DFT results

crystal	symmetry	theory	remark	formation energy [eV per atom]	experimental value
CdPbS₂	C2/m, #12	DFT-HSE06	-	-0.59	-
Mg8ScPt6	R-3	rMS-RPBEl	doubtful: it includes the strain energy of another functional's geometry	-0.72	-
MnFe₂PtNi₄	Amm2, #38	r2SCAN+rVV10	-	-0.19	-
Li₂UF₈	I4/mmm, #139	DFT-r2SCAN	-	-3.31	-
ordered Cs₀.₅Li₀.₅CuBr₂	I222, #23	r2SCAN+D3(BJ)	doubtful: it includes the strain energy of another functional's geometry	-1.21	-
ordered In₀.₅Ga₀.₅Se₀.₁₂₅S₀.₁₂₅Te₀.₇₅	Pm, #6	DFT-r2SCAN	doubtful: it includes the strain energy of another functional's geometry	-0.32	-
chalcopyrite CuBSe₂	I-42d, #122	WC	doubtful: it includes the strain energy of another functional's geometry	-0.13	-
β-strontium orthosilicate	-	DFT-HSE06	-	-3.16	formation enthalpy = -2329 kJ/mol (monoclinic)
andalusite (Al₂SiO₅)	-	MACE-MPA-0 (machine-learned potential)	-	-3.11	formation enthalpy = -617 kcal/mol, or -3.344 eV/atom (andalusite, 298 K)
TiCo₄Ge₆	I-42m, #121	DFT-PBEsol	-	-0.31	-
Ca₃SbBr₃	Pm-3m, #221	DFT-PBEsol	-	-1.79	-
Y₆CSe₅	C2/m, #12	r2SCAN-L	doubtful: it includes the strain energy of another functional's geometry	-1.76	-